First-principles data

Crystal	Theory	Remark	Adatom adsorption energy E_ads (gas-phase atom as zero, negative if bound) [eV]
one Ru adatom on pseudomorphic 2 ML Ru/Cu(111)	r²SCAN+rVV10	this method missed its lab check on metal adatoms; the adatom is partly embedded, or the surface buckles under it; probably depends on the cell's size; functionals disagree on its spin; the slab's magnetism may be an artefact; the added element's arrangement is assumed	-7.584
a single Cu adatom on Ru(0001) with W in a quarter of its top layer	RPBE	the same calculation in r2SCAN+rVV10 missed its lab check on metal adatoms; the added element's arrangement is assumed	-2.913
a single Au adatom on graphene	rev-vdW-DF2	the same calculation in r2SCAN+rVV10 missed its lab check on metal adatoms	-0.384
Fe monomer on Co(0001)	RPBE	the same calculation in r2SCAN+rVV10 missed its lab check on metal adatoms	-3.428
Rh monomer on Mo(100)	r²SCAN+rVV10	this method missed its lab check on metal adatoms; the slab's magnetism may be an artefact	-6.125
isolated W adatom on W(110) with 0.25 ML of Ge substituted into the surface layer	r²SCAN+rVV10	this method missed its lab check on metal adatoms; the added element's arrangement is assumed	-5.925
a single H adatom on bare β-Si3N4(0001)	r²SCAN+rVV10	not checked against measurements; the surface is metastable, as it has a lower form	-3.401
a single Ru adatom on Ta(110) with Ga in a quarter of its top layer	RPBE	the same calculation in r2SCAN+rVV10 missed its lab check on metal adatoms; the added element's arrangement is assumed	-6.155
Ru monomer on Ir(100)	r²SCAN+rVV10	this method missed its lab check on metal adatoms	-6.127
individual Al adatom on the (2×1) reconstruction of Si(100) with all dimer atoms singly H-terminated	r²SCAN+rVV10	this method missed its lab check on metal adatoms	-1.241